[optB88-vdW] monoclinic Zr3Ir6Fe2Co in C2/m: magnetic moment per atom = 0.3 μB per atom
[HSE06 hybrid DFT] tetragonal LiRh2NiC in P4/mmm, at the lattice parameters of MgRh2NiC: magnetic moment per atom = 0.2 μB per atom
[AM05] monoclinic SrTiF5 in C2/c: magnetic moment per atom = 0.1 μB per atom
[AM05+U] tetragonal ZnGdPtGe2 in I-4m2: magnetic moment per atom = 1.4 μB per atom